Simulation summary

Q: What does MS0 give for tetragonal Cd2GeSiAs4 (I-42m)?
A: The N(E) within ~0.2 eV of EF is 0.126 states/eV per atom.

Q: What does HISS give for cubic Hf3Al (Pm-3n) (remark: doubtful: the average over energy may be far from the value at the Fermi level itself, and can even change the other way)?
A: The N(E) within ~0.2 eV of EF is 0.817 states/eV per atom.

Q: What does r2SCAN+rVV10 give for monoclinic Ti5Si3Ge2 (Cm) (lattice fixed to that of Sn5Si3Ge2)?
A: The N(E) within ~0.2 eV of EF is 1.012 states/eV per atom.

Q: What does DFT-HSE06 give for tetragonal TiSnN2H2 (P4mm)?
A: The N(E) within ~0.2 eV of EF is 0.111 states/eV per atom.